WRu$_{2}$Ni [No. 139] was studied in SCAN (remark: doubtful: it includes the strain energy of another functional's geometry), where its formation energy equals 0.04 eV/atom.

HfNbWAl9 [Fmm2] was studied in GGA-PBEsol, where its formation energy equals -0.32 eV/atom.

Within RPA@r2SCAN, Sc$_{3}$Te$_{2}$S$_{2}$ [No. 12] (remark: doubtful: it includes the strain energy of another functional's geometry) is found to have a formation energy of -1.78 eV/atom.

Within GGA-PBEsol, HfMoCN [No. 157] is found to have a formation energy of -0.60 eV/atom.

Within HSE, CaLaRu$_{2}$Sn$_{2}$ [No. 99] is found to have a formation energy of -0.58 eV/atom.

Al6GaP4As3 [R3m] was studied in GGA-PBEsol, where its formation energy equals -0.49 eV/atom.

Within HSE, CsTaF$_{6}$ [No. 225] is found to have a formation energy of -3.41 eV/atom.

Within GGA-PBEsol, Zn$_{2}$VO$_{4}$ [No. 227] is found to have a formation energy of -1.78 eV/atom.

CsCu$_{2}$Cl$_{2}$I [No. 11] was studied in MACE-MPA-0 (machine-learned potential), where its formation energy equals -0.99 eV/atom.

Within GGA-PBEsol, LaZnN [P42/mmc] is found to have a formation energy of -0.59 eV/atom.

Cs2ThBr3Cl2I [Fmm2] was studied in r²SCAN, where its formation energy equals -2.24 eV/atom.

Ta$_{2}$GeSi$_{3}$ [No. 38] was studied in HSE (remark: doubtful: it includes the strain energy of another functional's geometry), where its formation energy equals -0.38 eV/atom.